FrSnAs(101̄0) surface in #186, film thickness 3.7 Å / BEEF-vdW / E_vac − E_VBM: 3.7 eV
NbSe₄ in #15, Zr replacing Nb, 1 out of 6 / r2SCAN / a-axis lattice constant: 8.416 Å / cell length b: 8.416 Å / c: 6.529 Å / average bond length at the dopant site (8 nearest neighbors): 2.754 Å / volume change per atom: 1.075 %